Calculated properties

rev-vdW-DF2 gives the band of the Si-F stretch of F bonded to Si (4 modes per cell) on a-SiO2 (4.1 F/nm²) (1.5 nm² cell) (remark: one small patch, and a learned potential made the glass) an average interatomic distance in the bonds that stretch of 1.586 Å.